Calculations on CoNi12Al3 (P4/mmm, #123) with r²SCAN yield a nearest neighbours (Co–Ni) of 2.46 Å, a nearest neighbours (Ni–Ni) of 2.46 Å and a nearest neighbours (Ni–Al) of 2.48 Å.
Calculations on ordered BaMg0.5Zn1.5 (Cmcm, #63) with r²SCAN yield a volume of 29.3 Å³/atom.
Calculations on Na4Cd3Se5 (Pnma, #62) with r2SCAN+rVV10 yield an electron mass (along b) of 0.16 m_e, an electron mass (along c) of 0.18 m_e and an electron mass (along a) of 0.19 m_e.
With r²SCAN, we obtain for Y3Pd4Ge4 (Immm, #71) a permittivity at 633 nm (ε1) of 7.4 and a permittivity at 633 nm (ε2) of 17.
With r²SCAN, we obtain for Y3Al4Sn2 (P-62m, #189) a bulk modulus of 74 GPa.
Calculations on YFePoO6 (P-31c, #163) with r2SCAN+U yield an electrons per atom (filled shells, O 2p) of 5.0 and a band centre from the valence band top (filled shells, O 2p) of -2.29 eV.
Calculations on hexagonal Na3Sb (P63/mmc) with r2SCAN+rVV10 yield an electron density of states mass of 0.12 m_e, an effective density of conduction states at 300 K of 1.1e+18 per cm³, a distance to the next conduction band of 1.49 eV, a hole mass of 1.4 m_e, a hole density of states mass of 2.9 m_e and an effective density of valence states at 300 K of 1.3e+20 per cm³.
With r2SCAN+rVV10, we obtain for K2GaAsI6 (R3, #146) a volume of 38.9 Å³/atom.
Calculations on Mn2ZnN (Cmcm, #63) with r²SCAN yield a nearest neighbours (Mn–N) of 2.01 Å and a nearest neighbours (Zn–Zn) of 2.44 Å.
With r2SCAN+rVV10, we obtain for Ba4SbSe2 (I4_1/amd, #141) a mean Bader charge (Ba) of 1.27 e, a mean Bader charge (Sb) of -2.07 e and a mean Bader charge (Se) of -1.51 e.
Calculations on YNi4In6 (I-42m, #121) with r²SCAN yield a volume of 19.0 Å³/atom.
Calculations on Ca3Pd7B2 (R-3m, #166) with r²SCAN yield a states at the Fermi level per eV per atom of its element (Ca 3d) of 0.14, a states at the Fermi level per eV per atom of its element (Pd 4d) of 0.085 and a states at the Fermi level per eV per atom of its element (B 2p) of 0.24.